According to GGA-PBEsol, O₆RuSrTe (P312, #149) has an E_form of -1.64 eV per atom.
According to GGA-PBEsol, Cl₆FeKLa (P312, #149) has an E_form of -1.72 eV per atom.
According to WC, BiPtSe (Pmn2₁, #31) (remark: doubtful: it includes the strain energy of another functional's geometry) has an E_form of -0.26 eV per atom.
At the LDA level, IrNi7 (Fm-3m) (remark: doubtful: it includes the strain energy of another functional's geometry) shows an E_form of 0.04 eV per atom.
At the GGA-PBEsol level, AlIn₂MnO₆ (R3, #146) shows an E_form of -1.95 eV per atom.
At the GGA-PBEsol level, C₃CoS₆Ta₆ (C2/m, #12) shows an E_form of -0.94 eV per atom.
At the r²SCAN level, La2Au6Al (P-3m1) shows an E_form of -0.74 eV per atom.
According to PET-OMat-S+D3(BJ) (machine-learned potential), Ga₂SSe₃Zn (P1, #1) has an E_form of -0.67 eV per atom.
At the LDA level, ReS₄Se₂W₂ (Cm, #8) (remark: doubtful: it includes the strain energy of another functional's geometry) shows an E_form of -0.70 eV per atom.
According to rev-vdW-DF2, CuHf₂Sb₃ (P4̄m2, #115) has an E_form of -0.32 eV per atom.
At the HSE level, Al₃Ir₄MgRh₄Zn₄ (P4̄2m, #111) shows an E_form of -0.78 eV per atom.
At the optB88-vdW level, CoRhV₂ (P4/mmm, #123) (remark: doubtful: it includes the strain energy of another functional's geometry) shows an E_form of -0.25 eV per atom.